First-principles data

Crystal	Symmetry	System	Theory	Remark	Result
palladium silicide Pd2Si	P-62m, No. 189	H_i migration, at the energy maximum along the (001) in-plane migration path, 3 Pd and 2 Si around H	r²SCAN	rough, from a coarse k-mesh	relaxation volume 3.0 Å^3
wurtzite GaN containing 8.33 at.% erbium relative to total cations	-	zero stress, one Ga44Er4N48 special quasirandom structure (SQS), single-domain	r²SCAN	the same calculation in r2SCAN+rVV10 missed its lab check	piezoelectric charge coefficient (d33) 4.3 pm/V; piezoelectric charge coefficient (d31) -2.0 pm/V; piezoelectric charge coefficient (d15) -3.2 pm/V; effective piezoelectric coefficient d33,f of a clamped film along c 3.03 pm/V
diamond cubic Si	Fd-3m	S on Si's site next to Te on Si's site, charge 0, atom: Te with 3 Si at 2.57 Å and 1 S at 3.21 Å, part of the defect	PBEsol ΔSCF on r²SCAN geometries	such values missed their lab check, which had only other elements; one k-point can split like atoms by about 0.3 eV; less sure, as charge may have moved towards the hole	ΔE_B(Te 3d) relative to Te_Si (q = +2) -1.51 eV
Cu in place of one Mo atom 4.6 Å below the Mo/Si-terminated tetragonal MoSi2(110) surface	-	-	BEEF-vdW on rescaled rev-vdW-DF2 geometries	the same calculation in rev-vdW-DF2 missed its lab check on pure metals	E_f(Cu_Mo) with respect to solid Cu and Mo 3.23 eV
α-CaF2	-	B_i defect, atoms exchanged with reservoirs of the pure elements	HSE	a lower state may be missing; not checked against measurements	energy of defect formation with the Fermi level at the gap centre 3.09 eV; lowest-formation-energy charge state at midgap 3 e; formation energy at the VBM for charge state +3 -11.08 eV; formation energy at the VBM for charge state +1 0.37 eV; formation energy at the VBM for charge state 0 6.96 eV; formation energy at the VBM for charge state -1 14.10 eV
Pca2₁ HfO2 with Gd on 3.12% and Nb on 3.12% of the cation sites	-	σ = 0, single SQS configuration, Hf30GdNbO64	r²SCAN	-	direction-averaged clamped-strain static permittivity 22.4; ε_a at fixed strain (static, long axis) 19.8; static dielectric constant along b at fixed strain 24.5; static dielectric constant parallel to the polarization axis c at constant strain 22.9
gas-phase ion-pair formation e⁻ + imidazole → C3H3N2⁺ (SMILES C1=CN=C[N]1) + H⁻ + e⁻	-	-	CCSD(T)//ωB97X-D3(BJ)	not checked against measurements	0 K thermochemical threshold energy 12.95 eV
reaction Mo((CH3)3CN)2(N(CH3)2)2* + O* → Mo((CH3)3CN)2(CH3NCH2)(N(CH3)2)* + OH* on Mo(110)	-	-	rev-vdW-DF2	this method missed its lab check	transition-state energy relative to the separately adsorbed reactants 1.44 eV